Formula  Symmetry  Case  Theory  Remark  Result
monoclinic Al₇InN₈  Cm, No. 8  interstitial Ar, ordered phase of the alloy  G0W0@r2SCAN + r2SCAN relaxation energies  the carriers may be the host's own; a lower state may be missing; an unsure finite-size correction; the host's gap may be too narrow; not converged with the cell's size; not checked against measurements  (+/2+) CTL above the VBM 0.80 eV
HfAl  Cmcm  jump of one host Al atom into a neighboring Al vacancy, 3.25 Å jump with fractional vector 1, 0, 0  RPBE + a wind-force scattering model  the same calculation in r2SCAN missed its lab check; its sign is often wrong in transition metals  electron-wind coefficient K = Z*_wind ρ for current along the jump (negative for a push along the electron flow) 120 μΩ-cm